Relaxed structures from a DFT study of these cases:
- TiI4 adsorbed on a full inhibitor layer of aniline (bound by aniline → C6H6N* + ½ H2; 1.9 per nm²) on bare Ru(0001)
- the reaction TiI4 → TiI3* + I* at a full inhibitor layer of aniline (bound by aniline → C6H6N* + ½ H2; 1.9 per nm²) on bare Ru(0001)
- the reaction TiI4 → TiI3* + I* at a full inhibitor layer of aniline (bound by aniline → C6H6N* + ½ H2; 1.9 per nm²), less one molecule per cell, on bare Ru(0001)

They can include metastable forms and reference structures, such as a clean host or a free molecule. Learned potentials proposed many of the starting structures, and made any amorphous part.

A slab (C18H18I4N3Ru100Ti), relaxed in r2SCAN+rVV10 with the first 50 atoms held:
144
Lattice="13.485 0 0 -6.7425 11.6784 0 0 0 27.5" pbc="T T F"
Ru 0 1.557 6
Ru 2.697 1.557 6
Ru 5.394 1.557 6
Ru 8.091 1.557 6
Ru 10.788 1.557 6
Ru -1.349 3.893 6
Ru 1.348 3.893 6
Ru 4.045 3.893 6
Ru 6.742 3.893 6
Ru 9.439 3.893 6
Ru -2.697 6.229 6
Ru 0 6.229 6
Ru 2.697 6.229 6
Ru 5.394 6.229 6
Ru 8.091 6.229 6
Ru -4.046 8.564 6
Ru -1.349 8.564 6
Ru 1.348 8.564 6
Ru 4.045 8.564 6
Ru 6.742 8.564 6
Ru -5.394 10.9 6
Ru -2.697 10.9 6
Ru 0 10.9 6
Ru 2.697 10.9 6
Ru 5.394 10.9 6
Ru 1.348 0.779 8.126
Ru 4.045 0.779 8.126
Ru 6.742 0.779 8.126
Ru 9.439 0.779 8.126
Ru 12.136 0.779 8.126
Ru 0 3.114 8.126
Ru 2.697 3.114 8.126
Ru 5.394 3.114 8.126
Ru 8.091 3.114 8.126
Ru 10.788 3.114 8.126
Ru -1.349 5.45 8.126
Ru 1.348 5.45 8.126
Ru 4.045 5.45 8.126
Ru 6.742 5.45 8.126
Ru 9.439 5.45 8.126
Ru -2.697 7.786 8.126
Ru 0 7.786 8.126
Ru 2.697 7.786 8.126
Ru 5.394 7.786 8.126
Ru 8.091 7.786 8.126
Ru -4.046 10.121 8.126
Ru -1.349 10.121 8.126
Ru 1.348 10.121 8.126
Ru 4.045 10.121 8.126
Ru 6.742 10.121 8.126
Ru -0.009 1.558 10.245
Ru 2.68 1.562 10.248
Ru -1.354 3.904 10.242
Ru 1.342 3.909 10.232
Ru 4.062 3.896 10.242
Ru 6.751 3.877 10.248
Ru 9.454 3.892 10.239
Ru 0.002 6.226 10.25
Ru 5.402 6.221 10.236
Ru 6.744 8.545 10.248
Ru -1.351 8.558 10.231
Ru 4.053 8.554 10.22
Ru -5.384 10.904 10.245
Ru -2.698 10.896 10.216
Ru 5.392 10.896 10.212
Ru 5.4 1.549 10.253
Ru 8.101 1.536 10.272
Ru 10.782 1.551 10.288
Ru -2.697 6.229 10.253
Ru 2.705 6.219 10.262
Ru 8.093 6.229 10.267
Ru -4.048 8.563 10.261
Ru 1.354 8.571 10.258
Ru 0.001 10.911 10.262
Ru 2.705 10.91 10.276
Ru 12.144 0.725 12.298
Ru 1.353 0.8 12.283
Ru 4.011 0.832 12.28
Ru 6.714 0.804 12.347
Ru 0.019 3.098 12.272
Ru 2.689 3.136 12.261
Ru 5.408 3.126 12.28
Ru 8.14 3.093 12.26
Ru 1.388 5.418 12.314
Ru 6.808 5.363 12.346
Ru 9.484 5.446 12.267
Ru -2.689 7.8 12.274
Ru 0.009 7.815 12.277
Ru 2.695 7.795 12.296
Ru 5.411 7.772 12.32
Ru 8.105 7.774 12.347
Ru -4.061 10.117 12.331
Ru -1.353 10.124 12.312
Ru 1.346 10.118 12.337
Ru 4.081 10.084 12.312
Ru 6.723 10.118 12.278
Ru 9.429 0.793 12.441
Ru 10.82 3.138 12.393
Ru -1.363 5.534 12.414
Ru 4.077 5.451 12.356
C 2.667 0.1 14.371
C 5.129 0.169 14.379
C 3.88 0.865 14.409
N 6.286 0.89 14.418
C -0.197 3.26 14.397
C 5.925 4.466 14.403
C 0.145 4.661 14.407
N 1.471 5 14.392
C 6.914 6.759 14.427
C 5.58 7.327 14.428
C -1.589 10.394 14.436
C -1.599 2.902 14.469
C 10.856 3.868 14.516
C 4.596 5.022 14.495
C -2.272 5.264 14.489
C 7.071 5.326 14.482
C -0.905 5.649 14.528
C 4.447 6.427 14.502
N 7.981 7.613 14.466
C -2.83 9.671 14.453
C -4.074 10.35 14.49
Ti 3.368 10.37 14.51
I 1.29 8.529 14.603
H 1.757 0.629 14.657
H 6.07 3.413 14.662
I 6.048 11.126 14.705
H 7.02 0.306 14.811
H 3.867 1.876 14.805
H 8.02 4.923 14.827
H 1.622 5.899 14.844
H -3.005 5.985 14.838
H 8.81 7.096 14.754
H -2.809 8.627 14.766
H -4.945 9.812 14.839
H 11.662 1.924 14.86
H 0.518 2.604 14.885
H 3.786 4.408 14.872
H -0.643 6.633 14.891
H 3.536 6.84 14.906
H 9.909 3.606 14.966
H 5.497 8.262 14.969
H -0.755 9.97 14.977
I 9.25 1.066 15.284
I 3.814 9.331 17.064

A slab (C18H18I4N3Ru100Ti), relaxed in r2SCAN+rVV10 with the first 50 atoms held:
144
Lattice="13.485 0 0 -6.7425 11.6784 0 0 0 27.5" pbc="T T F"
Ru 0 1.557 6
Ru 2.697 1.557 6
Ru 5.394 1.557 6
Ru 8.091 1.557 6
Ru 10.788 1.557 6
Ru -1.349 3.893 6
Ru 1.348 3.893 6
Ru 4.045 3.893 6
Ru 6.742 3.893 6
Ru 9.439 3.893 6
Ru -2.697 6.229 6
Ru 0 6.229 6
Ru 2.697 6.229 6
Ru 5.394 6.229 6
Ru 8.091 6.229 6
Ru -4.046 8.564 6
Ru -1.349 8.564 6
Ru 1.348 8.564 6
Ru 4.045 8.564 6
Ru 6.742 8.564 6
Ru -5.394 10.9 6
Ru -2.697 10.9 6
Ru 0 10.9 6
Ru 2.697 10.9 6
Ru 5.394 10.9 6
Ru 1.348 0.779 8.126
Ru 4.045 0.779 8.126
Ru 6.742 0.779 8.126
Ru 9.439 0.779 8.126
Ru 12.136 0.779 8.126
Ru 0 3.114 8.126
Ru 2.697 3.114 8.126
Ru 5.394 3.114 8.126
Ru 8.091 3.114 8.126
Ru 10.788 3.114 8.126
Ru -1.349 5.45 8.126
Ru 1.348 5.45 8.126
Ru 4.045 5.45 8.126
Ru 6.742 5.45 8.126
Ru 9.439 5.45 8.126
Ru -2.697 7.786 8.126
Ru 0 7.786 8.126
Ru 2.697 7.786 8.126
Ru 5.394 7.786 8.126
Ru 8.091 7.786 8.126
Ru -4.046 10.121 8.126
Ru -1.349 10.121 8.126
Ru 1.348 10.121 8.126
Ru 4.045 10.121 8.126
Ru 6.742 10.121 8.126
Ru 2.694 1.56 10.241
Ru -1.351 3.893 10.228
Ru 1.35 3.899 10.245
Ru 4.053 3.892 10.248
Ru 6.744 3.882 10.248
Ru 9.435 3.899 10.239
Ru 5.396 6.226 10.22
Ru -1.346 8.559 10.24
Ru 4.042 8.564 10.244
Ru 6.752 8.56 10.243
Ru -2.692 10.902 10.221
Ru -0.003 1.552 10.254
Ru 5.403 1.551 10.271
Ru 8.096 1.559 10.274
Ru 10.794 1.559 10.258
Ru -2.704 6.232 10.261
Ru 0.003 6.215 10.269
Ru 2.695 6.234 10.264
Ru 8.085 6.231 10.272
Ru -4.043 8.56 10.264
Ru 1.345 8.567 10.258
Ru -5.386 10.901 10.253
Ru 0.005 10.91 10.273
Ru 2.701 10.909 10.252
Ru 5.408 10.899 10.253
Ru 12.194 0.749 12.292
Ru 1.353 0.762 12.306
Ru 4.033 0.822 12.31
Ru 9.442 0.779 12.319
Ru 0.039 3.072 12.336
Ru 2.707 3.123 12.269
Ru 5.409 3.122 12.296
Ru 8.11 3.104 12.284
Ru 10.778 3.118 12.342
Ru 4.045 5.44 12.32
Ru 6.771 5.403 12.326
Ru 9.444 5.449 12.291
Ru -1.358 5.484 12.322
Ru -2.685 7.778 12.294
Ru 0.015 7.803 12.279
Ru 2.672 7.799 12.287
Ru 5.394 7.815 12.301
Ru -4.059 10.107 12.336
Ru -1.328 10.098 12.311
Ru 1.379 10.102 12.327
Ru 4.068 10.136 12.294
Ru 6.734 10.149 12.278
Ru 6.749 0.844 12.368
Ru 1.362 5.475 12.358
Ru 8.103 7.778 12.353
C 2.699 0.038 14.381
C -0.998 2.486 14.417
C 0.032 4.751 14.446
C 5.503 4.822 14.408
C 4.285 6.951 14.409
C 6.773 6.958 14.434
C 5.519 7.688 14.434
C -2.864 9.557 14.401
C -1.575 10.218 14.434
C -1.569 11.662 14.449
C 3.954 0.739 14.45
C 11.165 3.057 14.474
C 0.172 3.306 14.466
C -2.447 4.477 14.464
C -1.294 5.339 14.477
N 1.169 5.495 14.491
C 4.256 5.521 14.47
C 6.757 5.513 14.47
N 7.938 7.662 14.483
C -4.087 10.288 14.487
I 2.867 10.861 14.612
H 7.165 0.03 14.687
H 1.799 0.591 14.667
N 6.368 0.681 14.696
H 12.586 1.437 14.702
H 5.502 3.763 14.681
H 0.942 6.462 14.727
H 3.374 7.484 14.689
H -2.892 8.506 14.696
H 3.971 1.756 14.824
H 10.083 4.898 14.774
H 8.696 7.035 14.757
H -4.973 9.781 14.848
H 10.363 2.456 14.882
H 1.101 2.923 14.879
H 3.367 5.038 14.859
H 7.616 5 14.89
H -1.387 6.331 14.909
H 5.533 8.688 14.854
H -0.751 9.717 14.934
Ti 6.28 1.396 16.549
I 8.369 2.875 16.855
I 4.282 2.792 17.48
I -0.197 10.953 17.995

A slab (C18H18I4N3Ru100Ti), relaxed in r2SCAN+rVV10 with the first 50 atoms held:
144
Lattice="13.485 0 0 -6.7425 11.6784 0 0 0 27.5" pbc="T T F"
Ru 0 1.557 6
Ru 2.697 1.557 6
Ru 5.394 1.557 6
Ru 8.091 1.557 6
Ru 10.788 1.557 6
Ru -1.349 3.893 6
Ru 1.348 3.893 6
Ru 4.045 3.893 6
Ru 6.742 3.893 6
Ru 9.439 3.893 6
Ru -2.697 6.229 6
Ru 0 6.229 6
Ru 2.697 6.229 6
Ru 5.394 6.229 6
Ru 8.091 6.229 6
Ru -4.046 8.564 6
Ru -1.349 8.564 6
Ru 1.348 8.564 6
Ru 4.045 8.564 6
Ru 6.742 8.564 6
Ru -5.394 10.9 6
Ru -2.697 10.9 6
Ru 0 10.9 6
Ru 2.697 10.9 6
Ru 5.394 10.9 6
Ru 1.348 0.779 8.126
Ru 4.045 0.779 8.126
Ru 6.742 0.779 8.126
Ru 9.439 0.779 8.126
Ru 12.136 0.779 8.126
Ru 0 3.114 8.126
Ru 2.697 3.114 8.126
Ru 5.394 3.114 8.126
Ru 8.091 3.114 8.126
Ru 10.788 3.114 8.126
Ru -1.349 5.45 8.126
Ru 1.348 5.45 8.126
Ru 4.045 5.45 8.126
Ru 6.742 5.45 8.126
Ru 9.439 5.45 8.126
Ru -2.697 7.786 8.126
Ru 0 7.786 8.126
Ru 2.697 7.786 8.126
Ru 5.394 7.786 8.126
Ru 8.091 7.786 8.126
Ru -4.046 10.121 8.126
Ru -1.349 10.121 8.126
Ru 1.348 10.121 8.126
Ru 4.045 10.121 8.126
Ru 6.742 10.121 8.126
Ru 0.002 1.56 10.234
Ru 2.663 1.579 10.209
Ru 5.42 1.567 10.216
Ru -1.352 3.9 10.244
Ru 1.34 3.911 10.245
Ru 9.453 3.897 10.231
Ru -2.696 6.226 10.248
Ru 5.403 6.221 10.239
Ru -1.352 8.563 10.212
Ru 6.746 8.55 10.248
Ru -5.382 10.901 10.242
Ru -2.69 10.871 10.21
Ru 0.009 10.892 10.24
Ru 5.398 10.901 10.213
Ru 8.111 1.536 10.258
Ru 10.777 1.553 10.279
Ru 4.071 3.901 10.267
Ru 6.736 3.887 10.265
Ru 0.004 6.221 10.258
Ru 2.706 6.22 10.275
Ru 8.088 6.223 10.275
Ru -4.056 8.556 10.255
Ru 1.355 8.564 10.262
Ru 4.036 8.564 10.26
Ru 2.706 10.901 10.3
Ru 4.024 0.797 12.185
Ru 1.393 0.764 12.321
Ru 6.723 0.8 12.285
Ru 12.153 0.756 12.274
Ru 0.008 3.095 12.284
Ru 2.679 3.116 12.274
Ru 8.147 3.104 12.262
Ru 1.382 5.417 12.335
Ru 4.075 5.431 12.346
Ru 6.803 5.384 12.347
Ru 9.481 5.445 12.274
Ru -2.688 7.808 12.257
Ru -0.015 7.827 12.278
Ru 2.682 7.796 12.322
Ru 5.408 7.783 12.318
Ru 8.109 7.782 12.349
Ru -4.039 10.104 12.33
Ru 6.731 10.125 12.269
Ru -1.372 10.183 12.34
Ru 9.409 0.808 12.426
Ru 5.439 3.024 12.368
Ru 10.81 3.127 12.39
Ru -1.367 5.527 12.397
Ru 1.33 10.1 12.373
Ru 4.098 10.089 12.367
N 5.775 1.593 13.996
C 4.672 0.722 14.226
C 3.355 1.254 14.31
C 2.188 0.399 14.412
C -0.296 3.266 14.408
C 0.038 4.674 14.421
N 1.356 5.043 14.428
C 6.86 6.898 14.437
C 5.56 7.532 14.448
Ti 2.896 10.421 14.428
C -1.815 10.955 14.367
H 3.244 2.32 14.535
C 11.78 2.907 14.488
C 10.751 3.874 14.507
C 5.72 4.697 14.517
C -2.384 5.267 14.456
C 4.428 5.313 14.519
C 6.924 5.458 14.514
C -1.02 5.651 14.523
C 4.373 6.729 14.477
N 7.969 7.692 14.474
C -2.99 10.117 14.488
C -4.306 10.64 14.483
I 5.667 11.082 14.605
I 0.841 8.632 14.715
H 6.396 1.717 14.797
H 5.777 3.67 14.843
H -3.122 5.994 14.785
H 1.46 5.968 14.845
H 8.768 7.14 14.778
H 3.465 7.218 14.81
H -5.088 9.984 14.845
H 11.541 1.938 14.896
H 0.417 2.619 14.908
H 9.793 3.617 14.933
H 3.572 4.762 14.89
H 7.838 5.004 14.886
H -0.775 6.633 14.894
H 5.518 8.492 14.937
H -2.854 9.103 14.857
H 1.363 0.779 15.012
H -0.946 10.692 14.967
I 8.856 1.187 15.196
I 3.451 9.498 17.029

A slab (C18H18I4N3Ru100Ti, net moment 0.9 μB), relaxed in r2SCAN+rVV10 with the first 50 atoms held:
144
Lattice="13.485 0 0 -6.7425 11.6784 0 0 0 27.5" pbc="T T F"
Ru 0 1.557 6
Ru 2.697 1.557 6
Ru 5.394 1.557 6
Ru 8.091 1.557 6
Ru 10.788 1.557 6
Ru -1.349 3.893 6
Ru 1.348 3.893 6
Ru 4.045 3.893 6
Ru 6.742 3.893 6
Ru 9.439 3.893 6
Ru -2.697 6.229 6
Ru 0 6.229 6
Ru 2.697 6.229 6
Ru 5.394 6.229 6
Ru 8.091 6.229 6
Ru -4.046 8.564 6
Ru -1.349 8.564 6
Ru 1.348 8.564 6
Ru 4.045 8.564 6
Ru 6.742 8.564 6
Ru -5.394 10.9 6
Ru -2.697 10.9 6
Ru 0 10.9 6
Ru 2.697 10.9 6
Ru 5.394 10.9 6
Ru 1.348 0.779 8.126
Ru 4.045 0.779 8.126
Ru 6.742 0.779 8.126
Ru 9.439 0.779 8.126
Ru 12.136 0.779 8.126
Ru 0 3.114 8.126
Ru 2.697 3.114 8.126
Ru 5.394 3.114 8.126
Ru 8.091 3.114 8.126
Ru 10.788 3.114 8.126
Ru -1.349 5.45 8.126
Ru 1.348 5.45 8.126
Ru 4.045 5.45 8.126
Ru 6.742 5.45 8.126
Ru 9.439 5.45 8.126
Ru -2.697 7.786 8.126
Ru 0 7.786 8.126
Ru 2.697 7.786 8.126
Ru 5.394 7.786 8.126
Ru 8.091 7.786 8.126
Ru -4.046 10.121 8.126
Ru -1.349 10.121 8.126
Ru 1.348 10.121 8.126
Ru 4.045 10.121 8.126
Ru 6.742 10.121 8.126
Ru 2.691 1.562 10.24
Ru -1.35 3.894 10.228
Ru 1.351 3.9 10.245
Ru 9.435 3.9 10.242
Ru 5.397 6.226 10.219
Ru -1.346 8.558 10.24
Ru 4.042 8.564 10.243
Ru 6.752 8.561 10.243
Ru -2.693 10.902 10.22
Ru -0.003 1.552 10.255
Ru 5.401 1.551 10.27
Ru 8.095 1.559 10.276
Ru 10.794 1.559 10.257
Ru 4.054 3.892 10.25
Ru 6.745 3.881 10.25
Ru -2.705 6.231 10.261
Ru 0.003 6.216 10.269
Ru 2.695 6.235 10.263
Ru 8.085 6.232 10.272
Ru -4.043 8.56 10.263
Ru 1.345 8.568 10.258
Ru -5.386 10.902 10.255
Ru 0.005 10.912 10.274
Ru 2.701 10.91 10.252
Ru 5.408 10.899 10.254
Ru 12.193 0.75 12.293
Ru 1.351 0.764 12.304
Ru 4.03 0.822 12.306
Ru 9.443 0.778 12.319
Ru 0.039 3.074 12.336
Ru 2.706 3.123 12.269
Ru 5.408 3.122 12.299
Ru 8.109 3.106 12.288
Ru 10.78 3.118 12.34
Ru 4.046 5.441 12.318
Ru 6.77 5.407 12.325
Ru 9.443 5.449 12.293
Ru -1.358 5.484 12.322
Ru -2.685 7.778 12.294
Ru 0.016 7.802 12.277
Ru 2.673 7.8 12.287
Ru 5.393 7.818 12.3
Ru -4.058 10.109 12.334
Ru -1.328 10.095 12.306
Ru 1.382 10.103 12.324
Ru 4.068 10.136 12.292
Ru 6.735 10.149 12.278
Ru 6.744 0.836 12.381
Ru 1.362 5.475 12.357
Ru 8.104 7.78 12.352
C 2.735 0.024 14.386
C 3.989 0.725 14.437
C -0.997 2.49 14.419
C 0.032 4.755 14.445
C 5.497 4.839 14.404
C 4.285 6.97 14.405
C 6.773 6.968 14.432
C 5.522 7.702 14.433
C -2.834 9.544 14.4
C -1.544 10.203 14.428
C -1.53 11.646 14.427
C 11.167 3.061 14.472
C 0.173 3.31 14.466
C -2.445 4.48 14.463
C -1.294 5.343 14.478
N 1.168 5.5 14.485
C 4.252 5.54 14.465
C 6.752 5.523 14.467
N 7.94 7.668 14.479
C -4.055 10.277 14.49
N 6.402 0.672 14.64
I 2.877 10.866 14.606
H 7.172 0.004 14.747
H 1.836 0.579 14.671
H 12.587 1.442 14.707
H 5.489 3.781 14.679
H 0.945 6.466 14.73
H 3.376 7.506 14.689
H -2.862 8.494 14.697
H 4.008 1.734 14.834
H 10.083 4.897 14.778
H 8.695 7.042 14.761
H 10.364 2.465 14.887
H 1.102 2.929 14.882
H 7.605 5.006 14.895
H 3.366 5.058 14.861
H -1.387 6.333 14.913
H 5.539 8.702 14.854
H -0.718 9.703 14.922
H -4.942 9.772 14.852
Ti 6.22 1.51 16.513
I 8.381 2.945 16.82
I 4.206 2.959 17.412
I -0.413 10.993 17.931

A slab (C18H18I4N3Ru100Ti), relaxed in r2SCAN+rVV10 with the first 50 atoms held:
144
Lattice="13.485 0 0 -6.7425 11.6784 0 0 0 27.5" pbc="T T F"
Ru 0 1.557 6
Ru 2.697 1.557 6
Ru 5.394 1.557 6
Ru 8.091 1.557 6
Ru 10.788 1.557 6
Ru -1.349 3.893 6
Ru 1.348 3.893 6
Ru 4.045 3.893 6
Ru 6.742 3.893 6
Ru 9.439 3.893 6
Ru -2.697 6.229 6
Ru 0 6.229 6
Ru 2.697 6.229 6
Ru 5.394 6.229 6
Ru 8.091 6.229 6
Ru -4.046 8.564 6
Ru -1.349 8.564 6
Ru 1.348 8.564 6
Ru 4.045 8.564 6
Ru 6.742 8.564 6
Ru -5.394 10.9 6
Ru -2.697 10.9 6
Ru 0 10.9 6
Ru 2.697 10.9 6
Ru 5.394 10.9 6
Ru 1.348 0.779 8.126
Ru 4.045 0.779 8.126
Ru 6.742 0.779 8.126
Ru 9.439 0.779 8.126
Ru 12.136 0.779 8.126
Ru 0 3.114 8.126
Ru 2.697 3.114 8.126
Ru 5.394 3.114 8.126
Ru 8.091 3.114 8.126
Ru 10.788 3.114 8.126
Ru -1.349 5.45 8.126
Ru 1.348 5.45 8.126
Ru 4.045 5.45 8.126
Ru 6.742 5.45 8.126
Ru 9.439 5.45 8.126
Ru -2.697 7.786 8.126
Ru 0 7.786 8.126
Ru 2.697 7.786 8.126
Ru 5.394 7.786 8.126
Ru 8.091 7.786 8.126
Ru -4.046 10.121 8.126
Ru -1.349 10.121 8.126
Ru 1.348 10.121 8.126
Ru 4.045 10.121 8.126
Ru 6.742 10.121 8.126
Ru 0.003 1.559 10.25
Ru 2.688 1.554 10.248
Ru 10.801 1.563 10.211
Ru 1.354 3.908 10.25
Ru 4.051 3.895 10.236
Ru 6.731 3.884 10.237
Ru 9.45 3.903 10.236
Ru 5.392 6.226 10.239
Ru -1.354 8.559 10.244
Ru 1.353 8.555 10.212
Ru 6.746 8.553 10.248
Ru -5.386 10.904 10.241
Ru -2.698 10.904 10.225
Ru 5.387 10.907 10.248
Ru 8.092 1.538 10.263
Ru 5.389 1.553 10.265
Ru -1.336 3.907 10.253
Ru -2.701 6.224 10.254
Ru -0.002 6.219 10.253
Ru 2.702 6.22 10.264
Ru 8.085 6.229 10.259
Ru -4.05 8.559 10.258
Ru 4.043 8.566 10.257
Ru 0.005 10.909 10.263
Ru 2.694 10.913 10.278
Ru 1.36 0.803 12.286
Ru 12.148 0.787 12.293
Ru 0.02 3.075 12.278
Ru 2.7 3.143 12.263
Ru 5.39 3.141 12.279
Ru 8.123 3.125 12.266
Ru 10.798 3.138 12.287
Ru 9.496 5.46 12.282
Ru -2.696 7.75 12.291
Ru -0.004 7.818 12.276
Ru 2.681 7.791 12.28
Ru 5.389 7.772 12.304
Ru -4.048 10.098 12.332
Ru -1.354 10.109 12.299
Ru 4.075 10.13 12.326
Ru 6.732 10.136 12.278
Ru 4.009 0.841 12.356
Ru 6.736 0.797 12.37
Ru 9.437 0.798 12.357
Ru -1.301 5.446 12.36
Ru 1.292 5.416 12.352
Ru 4.039 5.448 12.389
Ru 6.783 5.376 12.355
Ru 8.087 7.787 12.351
Ru 1.342 10.11 12.396
N 0.002 5.387 14.071
C 5.242 0.017 14.439
C 2.777 0.203 14.394
C 5.917 4.528 14.411
C 6.795 6.869 14.428
C 5.434 7.371 14.429
C -2.93 9.662 14.424
C -1.615 10.26 14.427
Ti 1.676 11.483 14.419
N 6.512 0.586 14.534
C 4.065 0.839 14.505
C 4.562 5.014 14.519
C 7.016 5.444 14.483
H -0.138 6.309 14.475
C 4.349 6.408 14.515
N 7.852 7.737 14.468
C -4.105 10.451 14.479
H 1.9 0.803 14.644
I 9.45 2.538 14.609
H 1.458 3.197 14.604
I 1.425 8.529 14.614
I 5.469 11.031 14.56
H 6.121 3.497 14.697
H -2.995 8.617 14.726
H 7.985 5.098 14.83
H 8.683 7.225 14.769
H -5.031 10.008 14.823
H 4.142 1.842 14.913
H 3.799 4.361 14.929
H 3.411 6.759 14.91
H 5.285 8.318 14.935
H -0.835 9.719 14.944
H 6.464 1.504 14.969
C -0.228 4.43 15.086
C 0.58 3.3 15.242
H -1.913 5.505 15.864
C -1.281 4.631 15.99
C 0.314 2.378 16.254
H 0.957 1.515 16.382
C -1.531 3.717 16.998
C -0.746 2.572 17.126
I 2.299 11.307 17.092
H 11.129 3.884 17.682
H -0.954 1.851 17.906

A slab (C12H12I4N2Ru100Ti), relaxed in r2SCAN+rVV10 with the first 50 atoms held:
131
Lattice="13.485 0 0 -6.7425 11.6784 0 0 0 22.5" pbc="T T F"
Ru 0 1.557 6
Ru 2.697 1.557 6
Ru 5.394 1.557 6
Ru 8.091 1.557 6
Ru 10.788 1.557 6
Ru -1.349 3.893 6
Ru 1.348 3.893 6
Ru 4.045 3.893 6
Ru 6.742 3.893 6
Ru 9.439 3.893 6
Ru -2.697 6.229 6
Ru 0 6.229 6
Ru 2.697 6.229 6
Ru 5.394 6.229 6
Ru 8.091 6.229 6
Ru -4.046 8.564 6
Ru -1.349 8.564 6
Ru 1.348 8.564 6
Ru 4.045 8.564 6
Ru 6.742 8.564 6
Ru -5.394 10.9 6
Ru -2.697 10.9 6
Ru 0 10.9 6
Ru 2.697 10.9 6
Ru 5.394 10.9 6
Ru 1.348 0.779 8.126
Ru 4.045 0.779 8.126
Ru 6.742 0.779 8.126
Ru 9.439 0.779 8.126
Ru 12.136 0.779 8.126
Ru 0 3.114 8.126
Ru 2.697 3.114 8.126
Ru 5.394 3.114 8.126
Ru 8.091 3.114 8.126
Ru 10.788 3.114 8.126
Ru -1.349 5.45 8.126
Ru 1.348 5.45 8.126
Ru 4.045 5.45 8.126
Ru 6.742 5.45 8.126
Ru 9.439 5.45 8.126
Ru -2.697 7.786 8.126
Ru 0 7.786 8.126
Ru 2.697 7.786 8.126
Ru 5.394 7.786 8.126
Ru 8.091 7.786 8.126
Ru -4.046 10.121 8.126
Ru -1.349 10.121 8.126
Ru 1.348 10.121 8.126
Ru 4.045 10.121 8.126
Ru 6.742 10.121 8.126
Ru 10.797 1.547 10.249
Ru 2.687 1.563 10.248
Ru 1.356 3.904 10.207
Ru 9.43 3.907 10.206
Ru 5.397 6.232 10.232
Ru -1.345 8.554 10.242
Ru -2.693 10.901 10.222
Ru 5.391 10.893 10.24
Ru -0.012 1.564 10.268
Ru 5.396 1.554 10.261
Ru 8.09 1.552 10.258
Ru -1.344 3.886 10.264
Ru 4.058 3.892 10.254
Ru 6.735 3.889 10.257
Ru -2.693 6.22 10.275
Ru 0.012 6.223 10.267
Ru 2.703 6.235 10.257
Ru 8.083 6.234 10.278
Ru -4.041 8.56 10.266
Ru 1.345 8.564 10.26
Ru 4.039 8.565 10.253
Ru 6.749 8.561 10.26
Ru -5.391 10.906 10.251
Ru -0.004 10.905 10.256
Ru 2.703 10.899 10.253
Ru 9.425 0.748 12.309
Ru 1.362 0.783 12.275
Ru 4.026 0.824 12.326
Ru 2.691 3.136 12.289
Ru 5.406 3.113 12.294
Ru 8.103 3.107 12.286
Ru 10.761 3.09 12.318
Ru -1.347 5.487 12.342
Ru 1.359 5.464 12.316
Ru 4.056 5.45 12.326
Ru 9.469 5.457 12.306
Ru -2.675 7.771 12.287
Ru 0.043 7.784 12.287
Ru 2.66 7.822 12.306
Ru 5.382 7.831 12.327
Ru 8.112 7.803 12.347
Ru -4.041 10.128 12.327
Ru -1.325 10.087 12.313
Ru 1.384 10.088 12.286
Ru 4.027 10.129 12.286
Ru 6.733 10.133 12.279
Ru 12.155 0.744 12.368
Ru 6.758 0.771 12.353
Ru 0.045 3.09 12.359
Ru 6.77 5.412 12.353
Ti -1.433 2.985 14.269
C 2.947 0.169 14.417
C 5.639 4.896 14.439
C 4.388 7.03 14.425
C 6.87 7.054 14.442
C -1.317 11.649 14.438
N 6.627 0.604 14.478
C 4.232 0.793 14.457
C 4.38 5.594 14.462
C 6.876 5.604 14.495
C 5.61 7.772 14.457
N 8.019 7.777 14.48
C -2.762 9.622 14.454
C -1.446 10.206 14.468
C -3.941 10.42 14.484
I 9.271 2.267 14.647
H 2.086 0.773 14.7
I 1.316 3.84 14.679
H 5.648 3.843 14.728
H 3.471 7.545 14.713
H -2.853 8.58 14.749
H 0.62 11.616 14.717
H 8.787 7.165 14.753
H 4.333 1.794 14.861
H 7.764 5.113 14.881
I -2.299 5.66 14.901
H 5.623 8.775 14.87
H -0.625 9.632 14.888
H -4.857 9.981 14.862
I 12.584 0.259 15.018
H 3.55 5.115 14.959
